Computed values

## In₂PAs (Cm), Fe incorporated on the In sublattice (site 1 of 8), substituted fraction x = 1/16
HSE12s results
remark: doubtful
computed largest energy gap near the Fermi level: 0.692 eV

## AuSnSb (F-43m), Ge substituting for Sb, 1 in 8
HSE06 results
electronic density of states near the Fermi level (within about 0.4 eV): 0.353 states/eV per atom